First-principles data

rev-vdW-DF2//r²SCAN+rVV10 run on hydroxylated α-cristobalite SiO₂(101) with 4.9 single silanols per nm², reaction O-Hf(NEtMe)3* + HCOOH → O-Hf(NEtMe)2(O2CH)* + HNEtMe (co-reactant's ligand exchange; following O-H* + Hf(NEtMe)4 → O-Hf(NEtMe)3* + HNEtMe; the grafted Hf is bonded to one O and one OH of the surface), lateral cell area of 1.63 nm² (remark: r2SCAN+rVV10 missed its lab check on barriers; a higher saddle may lie on the way; a lower path may exist; other bonds change too; the saddle may be that of another motion) finished: reverse activation barrier measured from the adsorbed final state = 1.42 eV
DFT (r2SCAN) run on O vacancy near the interface of SiO₂ deposited on the polar faces of GaN, 0.7 Å into the amorphous SiO2 from interface 1, the Ga face, (0001), of GaN against SiO2, total charge +2, reaction: H in the O vacancy + H on a nearby anion → the vacancy + H2 (remark: one path at one site in one model; not checked against measurements) finished: reverse barrier = 0.99 eV
rev-vdW-DF2//r²SCAN+rVV10 run on otherwise clean Si(001)-2×1, strained by −1.5% in its plane, reaction SiH2* → SiH* + H* (decomposition of an adsorbed fragment; the group's H moves to a surface Si atom that is bonded to its site) bridging neighbouring atoms of two dimers in one row (Si and Si), 2.29 nm² cell (remark: r2SCAN+rVV10 missed its lab check on barriers; a spin crossing wasn't calculated; a state with two lone dangling bonds may have a lower, spin-polarized form; its electronic state is in doubt) finished: reverse barrier = 0.65 eV
RPBE//r²SCAN+rVV10 run on otherwise H-covered Si(001)-2×1, reaction Ge2H6(g) → GeH3* + GeH3* (dissociative adsorption; GeH3 goes to the Si atom and GeH3 to the C atom) at the two atoms of one dimer (bare Si and bare C), 2.36 nm² cell (remark: r2SCAN+rVV10 missed its lab check on barriers; other bonds change too; the product isn't quite the equation's) finished: reverse barrier = 0.98 eV